4H-silicon carbide, Mg$_\text{Si}$–O$_\text{i}$ complex, 4H polytype, -2 charge state, Si site with 4 C neighbors at 1.88–1.89 Å and C site with 4 Si neighbors at 1.88–1.90 Å
functional: r²SCAN
remark: such values missed their lab check
initial-state Si 2p core-level shift ΔE$_B$ with respect to the perfect crystal for the atom at 3.6 Å from the defect centre: -0.99 eV
initial-state C 1s core-level shift ΔE$_B$ with respect to the perfect crystal for the atom at 3.9 Å from the defect centre: -0.39 eV
initial-state Si 2p core-level shift ΔE$_B$ with respect to the perfect crystal for the atom at 3.9 Å from the defect centre: -0.98 eV

zircon-type hafnium silicate, F$_\text{O}$–V$_\text{Hf}$ complex, charge state -1
functional: r²SCAN
remark: such values missed their lab check
initial-state Si 2p core-level shift ΔE$_B$ with respect to the perfect crystal for the atom at 3.9 Å from the defect centre: -0.94 eV

diamond cubic Si (space group Fd-3m), Bi on Si's site next to Pt on Si's site, charge +1
functional: r²SCAN
remark: such values missed their lab check; the ground state's spin is unsure; one k-point can split like atoms by about 0.3 eV; the frozen core may make Si's shifts 10 to 20% too large
Si 2p binding-energy shift from the defect-free crystal in the initial-state approximation (average of 2 atoms 4.8 Å from the defect center): 0.18 eV
initial-state Si 2p core-level shift ΔE$_B$ with respect to the perfect crystal for the atom at 5.0 Å from the defect centre: 0.20 eV